Calculated properties

substitutional lithium on an niobium site in a-NbN (site-averaged) was studied in r²SCAN (remark: not checked against measurements; a learned potential made the glass; only 2 sites gave a value; sites were chosen for an easy hop of the host's atom), where its energy gained on bringing a Nb vacancy from far away to a neighbouring site equals 0.02 eV. substitutional lanthanum on an niobium site in a-NbN (site-averaged) was studied in r²SCAN (remark: not checked against measurements; a learned potential made the glass; some hops differ from the host atom's; sites were chosen for an easy hop of the host's atom), where its energy gained on bringing a Nb vacancy from far away to a neighbouring site equals 1.14 eV. Within r²SCAN, substitutional sodium on an niobium site in a-Ni₆₀Nb₄₀ (site-averaged) (remark: not checked against measurements; a learned potential made the glass; only 1 site gave a value; sites were chosen for an easy hop of the host's atom) is found to have an energy gained on bringing a Nb vacancy from far away to a neighbouring site of -0.06 eV and a migration barrier into a neighboring Nb vacancy of 0.19 eV.